Computed values

[r²SCAN+rVV10] Sb2AsTe [R-3m]: ρ_calc = 6.77 g/cm^3, energy relative to the most stable decomposition products = 106 meV atom⁻¹, cohesive energy (E_coh) = 2.74 eV/atom, D(EF) = 0.63 per eV per atom
[r²SCAN+rVV10] Zn5La [P6/mmm]: equilibrium crystal shape (ECS) elongation = 1.08, particle flatness (Wulff model) = 1, dominant facet family's share of the equilibrium crystal shape (ECS) area = 29 %, ⟨γ⟩_Wulff = 1.36 J/m², energy of formation of a 5 nm nanocrystal = -0.162 eV/atom, sphericity of the equilibrium crystal shape = 0.97
[r²SCAN+U with the RPA's correction] NbTiBiO6 [P1], neutral O vacancy defect (VO): formation energy of a neutral O vacancy including the random phase approximation correction = 4.42 eV
[r2SCAN meta-GGA] Pd9Ca2As3 [C2/c], B interstitial (B_i): B–host binding energy for a single guest atom = -0.63 eV, lattice volume expansion due to a single boron interstitial = 12.8 Å3, change in total magnetic moment of the cell on adding one B atom = 0.00 μ_B